Calculated properties

Calculations on tripotassium antimonide (K<sub>3</sub>Sb) in P6<sub>3</sub>/mmc, #194 with r²SCAN yield a ρ of 2.305 g/cm³, a mean nearest-neighbour distance of 3.546 Å, a lattice parameter a of 6.076 Å, a c lattice constant of 10.77 Å and an average distance from K to its 9 nearest neighbors of 3.842 Å. Measurements on it find a density of 2.35 g/cm³ (hexagonal, calculated from crystal structure) and a = 6.03, c = 10.69 Å (α). Calculations on GaAl<sub>3</sub>As<sub>2</sub>P<sub>2</sub> in Pm, #6 with GGA-PBEsol yield a ρ of 3.485 g/cm³, a mean nearest-neighbour distance of 2.390 Å, a lattice parameter a of 6.815 Å, a b-axis length of 3.940 Å, a c lattice constant of 6.818 Å and a ∠(a, c) of the conventional cell of 109.4 deg.